SiO2(101) (α-cristobalite, 4.9 single silanols/nm²), loss peak (mostly the O-H stretch of weakly hydrogen-bonded OH bonded to Si) in the infrared difference spectrum (after less before, reacting groups only, field normal to the surface, 20 cm-1 line width) of the step O-SiMe3* + AlMe3 → O-AlMe2* + SiMe4 (earlier: SiMe3(NMe2) binds at O-H and loses NMe2 as HNMe2), lateral cell size 1.6 nm² by r²SCAN+rVV10 (remark: not checked against measurements; the product may have lower forms) → IR intensity loss per cell (equivalent single line of the same peak height) 15 km/mol
ZrSi2 (Cmcm), (101) surface, C49 structure, axes c < a < b, 13.0 Å slab, relaxed in the 1×1 cell, a cut that shares one atomic plane's atoms between the two sides, with Si outermost on one side and Zr and Si on the other, on the side cut with Zr and Si outermost, for the Si atom 0.05 Å below the outermost atom by r2SCAN meta-GGA (remark: may depend on the slab's thickness) → outward displacement from the ideal bulk position 0.13 Å, lateral displacement relative to the bulk-terminated position 0.11 Å, Bader charge -0.88 e, nearest-neighbour Si-Si distance 2.328 Å
gaseous CrO2H(NMe2), name: (dimethylamido)hydridodioxochromium by PBE0-D3(BJ)//ωB97X-D3(BJ) (remark: not checked against measurements) → vertical ionization potential 9.91 eV
CHNH* → CNH* + H* step on a η2-CuAl(001) slab with Al/Cu termination, Miller indices referred to axes b < c < a by harmonic transition-state theory on optB88-vdW//rev-vdW-DF2 (remark: the same calculation in rev-vdW-DF2 missed its lab check on barriers) → log10 of the forward rate constant in s⁻¹ at 200 °C -3.0, log10 of the forward rate constant in s⁻¹ at 300 °C -0.1, log10 of the forward rate constant in s⁻¹ at 400 °C 1.9, 300 °C reverse rate constant per site at unit coverages, log10(k/s⁻¹) 8.6
the gas-phase reaction Pt(PF3)4 → Pt(PF3)3 + PF3 by a collision-limit estimate on CCSD(T)//PBE0-D3(BJ) (remark: not checked against measurements) → upper bound on log10(k∞/s⁻¹) at 200 °C 8.2, upper bound on log10(k∞/s⁻¹) at 300 °C 10.4, upper bound on log10(k∞/s⁻¹) at 400 °C 11.9
the reaction Al(N(CH3)2)3* → Al(N(CH3)2)2* + N(CH3)2* on Al/Sc-terminated Al3Sc(111) precovered with 7.9 Br per nm², 2.03 nm² cell by RPBE//rev-vdW-DF2 (remark: the surface itself rearranges; the layer rearranges into a higher form than its reference, and a lower one may exist; only an estimate, as no saddle converged) → transition-state energy relative to the gas-phase reactant 3.25 eV
GaAlAs2 (space group P-4m2) in which Mg replaces 6.25% of the Al atoms (6.8×10²⁰ cm⁻³), neutral dopants arranged periodically in an ordered alloy, fixed undoped r2SCAN cell, without spin-orbit interaction by HSE06 on r²SCAN geometries (remark: not checked against measurements) → free-hole-to-acceptor ratio p/N_A 1, calculated forbidden energy gap of the dopant-free host 1.825 eV
amorphous In-Ga-Zn-O (In:Ga:Zn = 1:2:1), 12 O atoms (those within 4 Å of the defect) at an O vacancy (charge +2; the missing O was bonded to 1 In and 2 Ga; nearest metals Ga at 2.0 Å, In at 2.4 Å, Ga at 3.0 Å, Ga at 3.1 Å and Ga at 3.2 Å) by r2SCAN meta-GGA (remark: not checked against measurements; a learned potential made the glass; without the cell's charged background, about 0.2 eV higher per unit of positive charge) → mean O 1s ΔBE (initial state, same atoms, defective minus defect-free) 0.16 eV